| compound | space group | case | theory | remark | ionization potential [eV] |
|---|---|---|---|---|---|
| Li2NiO2 | P-3m1 | (0001) surface, 4.9 Å film | r2SCAN meta-GGA | - | 2.9 |
| ordered In0.6Al0.4P0.2As0.8(100) surface | Imm2 | 8.3 Å film | DFT-LDA | - | 5.2 |
| Hf2S3Se | - | sheet | MS0 | - | 6.4 |
| SSe3Sn3 | - | neutral Sn-on-Se antisite defect (Sn_Se) (2-fold site) in a sheet, 28-atom cell | DFT (PBEsol) | doubtful | 4.5 |
| BaMnP2Se8(10-10) surface | P-3 | 15.8 Å film | HISS | - | 6.4 |
| RhGeTe | Pbca | (100) surface, 9.5 Å film | r2SCAN+D3(BJ) | - | 5.0 |
| CuSe2Cl | P21/c | sheet, 1 layer | HSE06+D3(BJ) | - | 6.4 |
| BaBiCuTe3(010) surface | P21/m | 8.8 Å film | WC | - | 4.3 |
| Cl6Cu2Sn | - | neutral Cu vacancy (V_Cu) in a sheet, 36-atom cell | HSE06 hybrid DFT | doubtful | 6.5 |
| Al2O6Sr3(101) surface | I4/mmm | 11.0 Å film | sX-LDA | - | 5.6 |
| CsCaBr3 | Cmcm | (100) surface, 8.6 Å film | r2SCAN meta-GGA | - | 6.1 |
| ordered HfS0.5Se1.5 | - | sheet | HSE06 hybrid DFT | - | 6.2 |
| ordered Cd0.2Hg0.8Se0.4Te0.6(11-20) surface | R3m | 6.8 Å film | DFT (PBEsol) | - | 5.1 |
| ordered In0.75Al0.25Sb(11-20) surface | P3m1 | 9.1 Å film | HSE06 hybrid DFT | - | 5.2 |
| Cl6CsInMn(11-20) surface | P312 | 9.8 Å film | DFT (PBEsol) | - | 5.6 |
| NbO4Sc(100) surface | C2/m | 12.3 Å film | r2SCAN meta-GGA | - | 7.8 |
| CaMgGe | P4/nmm | (001) surface, 14.6 Å film | r2SCAN meta-GGA | - | 2.1 |
| Si7C | I-42m | (100) surface, 10.3 Å film | r2SCAN+rVV10 | - | 4.9 |
| CsH2N | P21/m | (110) surface, 9.6 Å film | PBEsol+D3(BJ) | - | 2.9 |
| SrGeOSe2 | P212121 | (100) surface, 7.0 Å film | r2SCAN+rVV10 | - | 5.8 |
| BeK4P2(11-20) surface | R-3m | 13.8 Å film | r2SCAN meta-GGA | - | 2.7 |
| alpha-GaHO2(010) surface | Pnma | 4.5 Å film | HSE12 | - | 10.1 |
| Be2SnSiP4 | I-4 | (100) surface, 5.2 Å film | HISS | - | 5.3 |
| ordered In0.8Ga0.2P0.4As0.6(100) surface | C2 | 9.3 Å film | r2SCAN meta-GGA | - | 4.7 |